TiMo<sub>7</sub> intermetallic [No. 123] / LDA / density of states N(E) averaged over approximately E<sub>F</sub> ± 0.2 eV 0.527 states/eV per atom
ordered W<sub>0.5</sub>Mo<sub>0.5</sub>O<sub>3</sub>, atomically thin sheet, under an in-plane biaxial strain of -1% / PBE0@PBE (remark: doubtful) / CBM depth below vacuum 6.84 eV
magnesium aluminum selenide Mg<sub>2</sub>Al<sub>2</sub>Se<sub>5</sub> [No. 164], under +3% shear between [1-100] and [0001] / PBE0 / calculated electronic band gap 2.87 eV
indium aluminum oxide InAlO<sub>3</sub> [No. 161], (0001) plane strained biaxially by -0.5% / optB88-vdW / electron effective mass 0.31 m_e
cesium strontium antimonide CsSrSb [No. 194] / HSE06 / atomic volume 39.4 Å³ per atom
RuCo<sub>2</sub>NiPtAl<sub>5</sub> [No. 38] / SOGGA / density of states N(E) averaged over approximately E<sub>F</sub> ± 0.2 eV 0.450 states/eV per atom
SiPd2 [I4/mmm] / SevenNet-0 (machine-learned potential) (remark: doubtful: it relaxed to a cell whose proportions differ from the given one's by over 8%) / stiffness matrix element C44 19.85 GPa / Γ-point frequency of the computational cell's topmost phonon branch 228.9 cm^-1 / ν<sub>H</sub> 0.441 / longitudinal acoustic velocity (polycrystalline average) 4.475 km/s / S-wave velocity of the polycrystalline material 1.452 km/s / Debye characteristic temperature from elastic data 202.3 K [observed: SiPd2 (P-62m): Debye temperature 337 K (calorimetric, low-temperature specific heat)]
lanthanum yttrium lutetium oxide La<sub>3</sub>Y<sub>2</sub>LuO<sub>9</sub> [No. 156], (10-10) plane strained biaxially by -2.25% / SG4 / electron effective mass 1.88 m_e